Calculated properties

When the band of the symmetric N-H stretch of weakly hydrogen-bonded NH2 bonded to Si (4 modes per cell) at the reacting site before the step N-H* + HfCl4 → N-HfCl3* + HCl on β-Si3N4(0001) functionalized with NH2 at 6.0/nm² and NH at 6.0/nm² (A_cell = 1.5 nm²) is calculated with rev-vdW-DF2 (remark: such values missed their lab check in r2SCAN+rVV10), the harmonic freq. (intensity-weighted avg.) is 3392 1/cm.
We ran r²SCAN+rVV10 on a gain peak (mostly the bend of OH bonded to Hf and Si) in the infrared difference spectrum (after less before, reacting groups only, field normal to the surface, 20 cm-1 line width) of the step O-HfBr3* + H → O-HfBr2* + HBr (earlier: HfBr4 binds at O-H and loses Br as HBr) on hydroxylated α-cristobalite SiO2(101) (single silanols, 4.9 OH/nm²) (A_cell = 1.6 nm²) (remark: such values missed their lab check in r2SCAN+rVV10; the product may have lower forms) and found that its harm. freq. is 1112 1/cm.
We ran r²SCAN+rVV10 on the band of the antisymmetric Mo-F stretch of F bonded to Mo (one mode per cell) at the reacting site after the step MoF6 → MoF5* + F* on adsorbate-free (-111) face of monoclinic-phase HfO2 (A_cell = 1.3 nm²) (remark: such values missed their lab check in r2SCAN+rVV10; other bonds also changed, which the equation doesn't show; the product may have lower forms) and found that its harm. freq. is 633 1/cm.
When the band of the symmetric Ru-Si stretch of SiH bonded to three Ru (one mode per cell) at the reacting site after the step SiH3* → SiH2* + H* (earlier: SiH4 dissociates at its bond to H) on pristine Ru(0001) slab (A_cell = 1.0 nm²) is calculated with r²SCAN+rVV10 (remark: such values missed their lab check in r2SCAN+rVV10; other bonds also changed, which the equation doesn't show; the product may have lower forms), the harm. freq. is 429 1/cm and the ν̃_harm with H replaced by ²H is 422 1/cm.
We ran rev-vdW-DF2 on the band of the antisymmetric Mo-O stretch of O bonded to Mo (mixed with the Si-O stretch of O bonded to Mo and Si; one mode per cell) at the reacting site after the step O-H* + MoO2Cl2 → O-MoO2Cl* + HCl on OH-functionalized 4H-SiC(0001) with one group per top-layer Si atom (A_cell = 1.0 nm²) (remark: an idealized termination; the product may have lower forms) and found that its harm. freq. is 953 1/cm.
We ran r²SCAN+rVV10 on the band of the antisymmetric N-H stretch of NH2 bonded to Hf (2 modes per cell) at the reacting site before the step N-H* + N-Hf(NH2)3* → (N)2Hf(NH2)2* + NH3 (earlier: HfCl4 binds at N-H and loses Cl as HCl, then NH3 replaces the grafted group's Cl with NH2, releasing HCl (three times)) on AlN(10-10) passivated with one NH2 group on every outermost Al and one H atom on every outermost N (A_cell = 0.9 nm²) and found that its harmonic freq. (intensity-weighted avg.) is 3569 1/cm, its Morse estimate of the anharmonic vibrational wave number is 3411 1/cm and its ν̃_harm with H replaced by ²H is 2626 1/cm.
When the band of the Si-H stretch of SiH bonded to two Ge and Si (one mode per cell) at the reacting site before the step Cl* + H* → HCl(g) (at neighbouring atoms of two dimers in one row (Si-Cl and Si-H)) on otherwise clean Si0.25Ge0.75(001)-2×1 (A_cell = 2.5 nm²) is calculated with PBEsol, the harm. freq. is 2103 1/cm.
When N on As's site next to S on As's site in zinc-blende GaAs [F-43m] (charge +1, Cs symmetry, local vibrational mode: the 3rd highest of 3) is calculated with r2SCAN (remark: the cell may be too small), the harm. freq. is 427 1/cm, the harmonic mode frequency ω (64-site supercell, Brillouin zone sampled at one point) is 429 1/cm and the harmonic frequency ω with nitrogen-15 substituted for the defect's nitrogen-14 atom is 413 1/cm.